HSE06 predicts that Nd₃MoO₇ [P2₁2₁2₁, No. 19] (remark: 4f levels left out) has a calculated band gap of 1.97 eV.
r2SCAN+U predicts that Ge₂VO₆ [C2/c, No. 15] has a magnetization M of 0.11 μ_B/atom.
r2SCAN+rVV10 gives Ba4Sb4Te11 [Pnnm] a magnetization M of 0.00 μ_B/atom.
r2SCAN predicts that TmVO4 [I41/amd] (remark: 4f moments left out) has a magnetization M of 0.00 μ_B/atom.